Simulation summary

crystal; case; theory; remark; result
amorphous Si3N4 with 4.3 NH2 and 4.3 NH per nm²; "reaction [C5H7O2]* + Hf(NO3)4 → NO3* + [C5H7O2]Hf(NO3)3 at a full inhibitor layer of acetylacetone (enol) (bound by Hacac + NH2* → C5H7O2* + NH3; 3.4 per nm²), less one molecule per cell,, 1.16 nm² cell, gas at 10 Pa"; transition-state theory on HSE06-D3(BJ)//r2SCAN+rVV10; "not checked against measurements; from a constrained structure, not a true saddle; its edge-sharing tetrahedra may be unusually reactive; one patch of a glass that a learned potential made; the slab has a lower form; with estimated vibrations"; decadic logarithm of the rate coefficient in s⁻¹ for reaction out of the adsorbed state at 250 °C -15.0
bare W(110) surface; "reaction MoCl5 → MoCl4* + Cl* at a full inhibitor layer of dichlorodimethylsilane (bound by SiMe2Cl2 → SiC2H6* + 2 Cl*; 2.0 per nm²), less one molecule per cell,, 1.48 nm² periodic slab, gas held at 10 Pa"; transition-state theory on rev-vdW-DF2//r2SCAN+rVV10; "not checked against measurements; from a constrained structure, not a true saddle; the inhibitors move aside, over an unknown barrier; with estimated vibrations"; decadic logarithm of the rate coefficient in s⁻¹ for reaction out of the adsorbed state at 400 °C 10.7
bare Ru(0001); "reaction HfCl4 → HfCl3* + Cl* at a full inhibitor layer of benzaldehyde (bound by benzaldehyde → C7H5O* + ½ H2; 2.5 per nm²), 1.57 nm² cell, gas at 10 Pa"; transition-state theory on rev-vdW-DF2//r2SCAN+rVV10; "not checked against measurements; the inhibitors move aside, over an unknown barrier; with estimated vibrations"; decadic logarithm of the rate coefficient in s⁻¹ for reaction out of the adsorbed state at 250 °C 1.0
Si(100)-(2×1), with one Cl on each dimer atom; reaction PH3 → PH2* + H* (opening one of the surface's Si-Si bonds), 1.18 nm² cell, gas at 10 Pa; transition-state theory on rev-vdW-DF2//r2SCAN+rVV10; "this method missed its lab check on sticking probabilities; with estimated vibrations"; decadic logarithm of the rate coefficient in s⁻¹ for reaction out of the adsorbed state at 250 °C -6.2
amorphous SiO2 surface with an OH density of 4.1 nm⁻²; "reaction [C6H5N]H* + MoO2Cl2 → [C6H5N]MoO2Cl* + HCl at a full inhibitor layer of aniline (bound by aniline + OH* → C6H6N* + H2O; 3.4 per nm²), 1.45 nm² periodic slab, gas held at 10 Pa"; transition-state theory on HSE06-D3(BJ)//r2SCAN+rVV10; "not checked against measurements; one patch of a glass that a learned potential made; the slab has a lower form; with estimated vibrations"; decadic logarithm of the rate coefficient in s⁻¹ for reaction out of the adsorbed state at 400 °C -1.0
Co native oxide surface model: wurtzite CoO(0001), 5.7 OH/nm², all bridging; "reaction Ru(dmbd)(CO)3 → C9H9O3Ru* + H* (by C-H scission; Ru(dmbd)(CO)3 = tricarbonyl(2,3-dimethylbutadiene)ruthenium), 1.40 nm² periodic slab, gas held at 10 Pa"; transition-state theory on rev-vdW-DF2//r2SCAN+rVV10; "this method missed its lab check on sticking probabilities; a lower path may exist; this method nearly closes the oxide's gap; with estimated vibrations"; decadic logarithm of the rate coefficient in s⁻¹ for reaction out of the adsorbed state at 250 °C 3.2
amorphous Al2O3 surface with an OH density of 7.2 nm⁻²; "reaction WF6 → WF5* + F* at a full inhibitor layer of acetic acid (bound by AcOH + OH* → C2H3O2* + H2O; 5.4 per nm²), 1.11 nm² periodic slab, gas held at 10 Pa"; transition-state theory on HSE06-D3(BJ)//r2SCAN+rVV10; "not checked against measurements; from a constrained structure, not a true saddle; one patch of a glass that a learned potential made; the reference layer relaxed to a lower form; the slab has a lower form; with estimated vibrations"; decadic logarithm of the rate coefficient in s⁻¹ for reaction out of the adsorbed state at 400 °C -1.9
amorphous HfO2 surface with an OH density of 6.7 nm⁻²; "reaction O-H* + Hf(MeCp)2Me2 → O-Hf(MeCp)2Me* + CH4 (Hf(MeCp)2Me2 = dimethylbis(methylcyclopentadienyl)hafnium) at a full inhibitor layer of aniline (bound by aniline + OH* → C6H6N* + H2O; 4.2 per nm²), 1.19 nm² periodic slab, gas held at 10 Pa"; transition-state theory on rev-vdW-DF2//r2SCAN+rVV10; "not checked against measurements; crowded by its periodic images; from a constrained structure, not a true saddle; one patch of a glass that a learned potential made; with estimated vibrations"; decadic logarithm of the rate coefficient in s⁻¹ for reaction out of the adsorbed state at 250 °C -38.3
bare Cu(111) surface; "reaction MoCl5 → MoCl4* + Cl* at a full inhibitor layer of ethanol (bound by EtOH → C2H5O* + ½ H2; 4.7 per nm²), 1.48 nm² periodic slab, gas held at 10 Pa"; transition-state theory on optB88-vdW//r2SCAN+rVV10; "not checked against measurements; an unconfirmed saddle; the inhibitors move aside, over an unknown barrier; with estimated vibrations"; decadic logarithm of the rate coefficient in s⁻¹ for reaction out of the adsorbed state at 400 °C 9.6
amorphous TiO2 surface with an OH density of 4.1 nm⁻²; "reaction O-[C6H11]* + MoO2Cl2 → O-MoOCl2(O[C6H11])* at a full inhibitor layer of 3-hexyne (bound by hexyne + H* → C6H11*; 2.7 per nm²), less one molecule per cell,, 1.46 nm² periodic slab, gas held at 10 Pa"; transition-state theory on HSE06-D3(BJ)//r2SCAN+rVV10; "not checked against measurements; one patch of a glass that a learned potential made; with estimated vibrations"; decadic logarithm of the rate coefficient in s⁻¹ for reaction out of the adsorbed state at 400 °C 1.3
hydroxylated monoclinic ZrO2(-111), with 4.5 bridging OH per nm², carrying the product of O-H* + Ru(EtCp)2 → O-Ru(EtCp)* + EtCpH; reaction Ru(EtCp)* + H2 → RuH(EtCp)* + H* (with that H on an atom that held the fragment), 1.33 nm² periodic slab, gas held at 10 Pa; transition-state theory on rev-vdW-DF2//r2SCAN+rVV10; "not checked against measurements; the precursor's own reaction is doubtful"; decadic logarithm of the rate coefficient in s⁻¹ for reaction out of the adsorbed state at 250 °C 8.1
Si0.5Ge0.5(100)-(2×1) with the dangling bond of each dimer atom saturated by one H; reaction Si-H* + SiMe3(NMe2) → Si-SiMe3* + HNMe2 (SiMe3(NMe2) = (dimethylamino)trimethylsilane), 1.22 nm² periodic slab, gas held at 10 Pa; transition-state theory on rev-vdW-DF2//r2SCAN+rVV10; "this method missed its lab check on sticking probabilities; one random arrangement of the alloy; with estimated vibrations"; decadic logarithm of the rate coefficient in s⁻¹ for reaction out of the adsorbed state at 250 °C -1.4
Ge(100)-(2×1) with H-Ge-Ge-H surface dimers (one H per dimer atom); reaction SiH3Me → SiH2Me* + H* (SiH3Me = methylsilane), 1.28 nm² periodic slab, gas held at 10 Pa; transition-state theory on HSE06-D3(BJ)//r2SCAN+rVV10; "r2SCAN+rVV10 missed its lab check on sticking probabilities; with estimated vibrations"; decadic logarithm of the rate coefficient in s⁻¹ for reaction out of the adsorbed state at 250 °C -5.5
pristine TiN(100); reaction MoOF4 → MoF4* + O*, 1.16 nm² periodic slab, gas held at 10 Pa; transition-state theory on rev-vdW-DF2//r2SCAN+rVV10; "this method missed its lab check on sticking probabilities; with estimated vibrations"; decadic logarithm of the rate coefficient in s⁻¹ for reaction out of the adsorbed state at 250 °C -6.9
amorphous Ta2O5 surface with an OH density of 4.7 nm⁻²; "reaction O-H* + MoCl5 → O-MoCl4* + HCl at a full inhibitor layer of aniline (bound by aniline + OH* → C6H6N* + H2O; 3.9 per nm²), less one molecule per cell,, 1.27 nm² periodic slab, gas held at 10 Pa"; transition-state theory on HSE06-D3(BJ)//r2SCAN+rVV10; "not checked against measurements; one patch of a glass that a learned potential made; the adsorbed precursor is ionized, so this holds only at about one per cell; the slab has a lower form; with estimated vibrations"; decadic logarithm of the rate coefficient in s⁻¹ for reaction out of the adsorbed state at 400 °C 7.8
bare Co(0001); "reaction Hf(NMe2)4 → Hf(NMe2)3* + NMe2* (Hf(NMe2)4 = tetrakis(dimethylamido)hafnium) at a full inhibitor layer of acetylacetone (enol) (bound by Hacac → C5H7O2* + ½ H2; 2.7 per nm²), less one molecule per cell,, 1.47 nm² cell, gas at 10 Pa"; transition-state theory on rev-vdW-DF2//r2SCAN+rVV10; "not checked against measurements; an unconfirmed saddle; the inhibitors move aside, over an unknown barrier; with estimated vibrations"; decadic logarithm of the rate coefficient in s⁻¹ for reaction out of the adsorbed state at 250 °C 10.1